First-principles data

- α-TiNI (Pmmn), neutral N vacancy, 24-atom cell, from the pure elements: PBE+D3(BJ) formation energy 2.3 eV
- ordered Hf0.5Ti0.5O2 (Pmc21), neutral Hf vacancy (V(Hf)), supercell size: 24 atoms, reference: pure elements: DFT-PBEsol formation energy 15.3 eV